Computed values

Task: estimate the ωB97M-V//ωB97X-D3(BJ) result for gaseous In(OMe)2 (name: dimethoxoindium).
Answer: In 5s share of the extra electron's orbital in the relaxed anion 44 %, O 2p share of the extra electron's orbital in the relaxed anion 26 %, In 5p share of the extra electron's orbital in the relaxed anion 20 % and root-mean-square radius of the extra electron's orbital in the relaxed anion 2.1 Å